Calculated properties

Calculations on AlEt3 adsorbed on bare Si0.5Ge0.5(100), with buckled dimers (p(2×2)) (coverage 0.82 per nm², reacted: split into AlC4H10 (on Ge) and C2H5 (on Si), 1 Al-C bond opened) with ωB97M-V//r²SCAN+rVV10 (remark: the same calculation in r2SCAN+rVV10 missed its lab check; one random arrangement of the alloy; counts from the monomer, though the vapour can be largely dimers; other products may be lower) yield a ΔE_ads, reactive, from the gas phase (exothermic < 0) of -2.94 eV. Calculations on a Si atom (bonded to 4 O at 1.58 to 1.77 Å; 2.4 Å from the defect's centre; 5.3 Å into the amorphous SiO2 from the interface) at interstitial H (charge +1; 5.7 Å into the amorphous SiO2 from the interface) in a stack of amorphous SiO2 capped with amorphous HfO2 with HSE06 ΔSCF (remark: atoms' shifts narrowly missed their lab check; one small model of the interface; the frozen core made Si's shifts 12% too large in test molecules) yield a Si 2p core-level shift relative to the same atom in the defect-free structure of 1.68 eV. With PBEsol, we obtain for wurtzite GaN with Y on 8.33% of the cation sites ((0001) film at +3% biaxial strain, one quasi-random Ga44Y4N48 cell, single domain) (remark: not checked against measurements) an elastic tensor component C11 of 263 GPa, an elastic tensor component C12 of 91 GPa, an elastic tensor component C13 of 89 GPa, an elastic tensor component C33 of 271 GPa and an elastic tensor component C44 of 88 GPa. With r²SCAN+rVV10, we obtain for a full inhibitor layer of 1,3-dimethylimidazol-2-ylidene (bound by IMe + H* → C5H9N2*) on a-HfO2 (6.7 OH/nm²) (grafting density 0.8 molecules/nm², 1.19 nm² simulation cell) (remark: one more molecule would fit; one patch of a glass that a learned potential made) a fraction of the surface shadowed by the molecules' van der Waals spheres of 0.33, a diameter of the largest gap in the layer of 7.9 Å and a mean height of the topmost atoms of the molecules above the surface of 2.0 Å. Calculations on the hydrolytic cleavage of the Si-C bond in aqueous Si(OSiH3)(OH)2-CH3 (a cluster representing a low-k OSG dielectric) (pure water, 3 explicit water molecules added, direct adduct-free alternative to the lowest pathway identified) with ωB97M-V/SMD//B3LYP-D4 (remark: this method missed its lab check) yield a free energy of activation ΔG_act (25 °C, max. rise from reactants or any prior minimum) of 204.1 kJ/mol. With r²SCAN, we obtain for an O atom (bonded to 3 In and 1 Zn; 3.77 Å from the defect) at an O vacancy (charge 0; the missing O was bonded to 4 In; nearest metals In at 2.2 Å, In at 2.2 Å, In at 2.4 Å, In at 2.4 Å and In at 3.1 Å) in amorphous In-Ga-Zn-O (In:Ga:Zn = 4:2:3) (remark: such values missed their lab check; a learned potential made the glass) an oxygen-17 quadrupolar coupling C_Q of 3.87 MHz and an EFG asymmetry parameter η of 0.43. With ωB97M-V/SMD//B3LYP-D4 with 12 explicit outer waters, we obtain for [Ru(NO2)(H2O)5]²⁺ dissolved in water (octahedral, doublet, ligand bound by 1 N; ligand, in any protonation state: nitrite) a total outer-water charge (IAO) of 0.76 e. With RPBE//r²SCAN+rVV10, we obtain for the reaction PH3(g) + H* → PH2* + H2(g) (exchange with a surface group; the two bonds swap partners) at a surface Si atom on H-passivated Si(001)-(2×1) (2.36 nm² supercell) (remark: not checked against measurements) an E_a (relative to the adsorbed state) of 2.09 eV, a transition state energy with respect to the isolated reactants of 2.30 eV, an energy barrier of the reverse surface reaction, from adsorbed products of 2.33 eV and an overall reaction barrier, maximum energy rise from any state to a subsequent state, including product desorption of 2.30 eV. Calculations on a Pca2_1 Hf0.5Zr0.5O2 (100) slab in vacuum (8 cation layers) (polarized along c, alternating planes of hafnium and zirconium, 2 oxygen per 26 Å² of each face exchanged for 2 fluorine apiece) with r²SCAN+rVV10 (remark: not checked against measurements) yield an effective coordination number (ECoN) of cation layer 7 from the positive polar face of 6.8 and an effective coordination number (ECoN) of cation layer 8 from the positive polar face of 6.5. Calculations on V_N–H_i in c-BN (q = 0) with r²SCAN yield a Bader charge of one B atom 1.4 Å from the defect center of 2.05 e, an avg. Bader charge (3 B sites, 1.8 Å from defect center) of 1.78 e, an avg. Bader charge (3 N sites, 2.4 Å from defect center) of -2.20 e, an avg. Bader charge (6 N sites, 2.5 Å from defect center) of -2.19 e, an avg. Bader charge (2 N sites, 2.9 Å from defect center) of -2.24 e and an avg. Bader charge (3 B sites, 3.7 Å from defect center) of 2.20 e. Calculations on Mg2Ga5 [I4/mmm] (r2SCAN structure) with PBEsol yield a product of bulk resistivity and electron mean free path for current along a, with constant mean free path of 15.2 ×10⁻¹⁶ Ω m², a product of bulk resistivity and electron mean free path for current along c, with constant mean free path of 26.9 ×10⁻¹⁶ Ω m² and a ρλ (constant λ, from direction-averaged σ) of 17.7 ×10⁻¹⁶ Ω m². With BEEF-vdW on rescaled rev-vdW-DF2 geometries, we obtain for Si-terminated NbSi2(10-12) with one Nb atom 3.3 Å below the surface replaced by Ta (remark: the same calculation in rev-vdW-DF2 missed its lab check on pure metals) a reaction energy ΔE for host + Ta(s) → Ta-substituted host + Nb(s) of 0.20 eV and a ΔE_seg (this site minus the equivalent site at 4.1 Å depth) of -0.01 eV. With r²SCAN+rVV10, we obtain for one iron atom on an unsupported 1T-HfSe2 monolayer with two selenium vacancies, one on each side, at the closest possible distance (at the site where it adsorbs) an electrons lost by Fe according to Bader charge analysis of -0.39 e, a shortest Fe-Se distance of 2.38 Å and a shortest Fe-Hf distance of 2.64 Å. Calculations on N_i in rhombohedral AlF3 with r²SCAN (remark: the spin is unsure; a lower state may be missing) yield an unpaired electron count at charge +1 of 2, an unpaired electron count at charge 0 of 1, an unpaired electron count at charge -1 of 0.0, a local magnetic moment on the N atom in charge state +1, within its PAW sphere of 1.33 μB and a local magnetic moment on the N atom in charge state 0, within its PAW sphere of 0.60 μB. With r²SCAN, we obtain for a Ga atom (bonded to 4 O; 4.00 Å from the defect) at an O vacancy holding one H (charge +1; as H on metal; the missing O was bonded to 1 Ga and 2 Zn; nearest metals Ga at 1.7 Å, Zn at 2.0 Å, Ga at 3.0 Å, Zn at 3.1 Å and Ga at 3.7 Å) in amorphous InGaZnO4 of low density (5.53 g/cm³) (remark: not checked against measurements; a learned potential made the glass; without the cell's charged background, about 0.2 eV higher per unit of positive charge; with the core hole its sign may differ) a Ga 1s binding energy shift without final-state effects, relative to the Ga average in the defect-free film of 0.41 eV and a Ga 1s binding energy shift in the initial-state approximation, relative to the same atom without the defect of -0.13 eV. Calculations on Ca4Ni4Ge3 (calcium nickel germanide) [Cmcm, No. 63] (r2SCAN-optimized geometry with lattice parameters a < b < c) with HSE06 yield a Sharvin conductance per unit area through the (001) plane of 0.258 ×10¹⁵ S/m², a Sharvin conductance per unit area through the (100) plane of 0.518 ×10¹⁵ S/m², a Sharvin conductance per unit area through the (010) plane of 0.0938 ×10¹⁵ S/m², a Sharvin conductance per unit area through the (110) plane of 0.485 ×10¹⁵ S/m², a Sharvin conductance per unit area through the (101) plane of 0.516 ×10¹⁵ S/m² and a Sharvin conductance per unit area through the (011) plane of 0.157 ×10¹⁵ S/m². With ωB97M-V//ωB97X-D3(BJ), we obtain for the Bi(OH)⁺ + OH⁻ channel in the electron-impact ion-pair dissociation of gas-phase Bi(OH)2 (remark: not checked against measurements) a thermochemical threshold E_th(0 K) of 8.81 eV. Calculations on the gas-phase reaction [ScMe3]2 → 2 ScMe3 with r²SCAN-D4//PBE0-D3(BJ) (remark: not checked against measurements) yield a heat of dissociation at 298 K of 218.2 kJ/mol. Calculations on an N atom (in C12H34N4Zr; bonded to 2 C and Zr; one of 2 alike) of reacted Zr(NEtMe)4 (turned into C12H34N4Zr (with H2 from the slab, on O)) on a-SiO2 (4.1 OH/nm²) (adsorbate coverage of 0.69 per nm²) with r²SCAN+rVV10 (remark: one small patch, and a learned potential made the glass; the surface is metastable, as it has a lower form; other products may be lower) yield a smallest bond length d(N–C) of 1.45 Å, a largest bond length d(N–C) of 1.46 Å, a d(N–Zr) of 2.03 Å and a height above the topmost non-hydrogen atom of the adsorbate-free surface of 2.0 Å. Calculations on an O atom (bonded to 2 In, 1 Ga and 1 Zn; 2.48 Å from the defect) at interstitial H (charge -1; as a hydroxyl; nearest metals In at 2.6 Å, Ga at 2.7 Å, In at 2.7 Å, In at 2.7 Å and In at 2.8 Å) in amorphous In-Ga-Zn oxide (In:Ga:Zn = 10:1:1) with r²SCAN (remark: not checked against measurements; a learned potential made the glass; it may ionize in a larger cell; metals trap two of the electrons, and in HSE06 such forms are almost never as stable as charge +1; without the cell's charged background, about 0.2 eV higher per unit of positive charge; with the core hole its sign may differ) yield an O 1s binding energy shift without final-state effects, relative to the O average in the defect-free film of 0.14 eV and an O 1s binding energy shift in the initial-state approximation, relative to the same atom without the defect of 0.20 eV. With ωB97M(2)//PBE0-D3(BJ), we obtain for the gas-phase reaction Sc(tBu)Cl2 → ScCl2 + tBu (remark: not checked against measurements) an enthalpy of bond dissociation at 298 K of 255.0 kJ/mol. With r²SCAN-D4//ωB97X-D3(BJ), we obtain for the gas-phase dissociation TaMe4 → TaMe3 + CH3 (remark: not checked against measurements; a structure keeps a stray imaginary mode; a ground state's spin is unsure) an energy required to break the bond at T = 0 K of 2.90 eV. Calculations on the gas-phase dissociative ionization e⁻ + GaMeBr → GaBr + CH3⁺ + 2 e⁻ with B2GP-PLYP-D3(BJ)//ωB97X-D3(BJ) (remark: not checked against measurements) yield a thermochemical threshold E_th(0 K) of 10.61 eV. Calculations on bis(ethylcyclopentadienyl)ruthenium adsorbed on a full inhibitor layer of butanethiol (bound by BuSH → C4H9S* + ½ H2; 5.7 per nm²), less one molecule per cell, on clean Ru(0001) surface (surface cell area 1.57 nm², p = 10 Pa) with transition-state theory on optB88-vdW//r²SCAN+rVV10 (remark: not checked against measurements; with estimated vibrations) yield a log10 of the fractional coverage of physisorbed or chemisorbed intact molecules in equilibrium with the gas at 250 °C, not counting reactions of -6.3.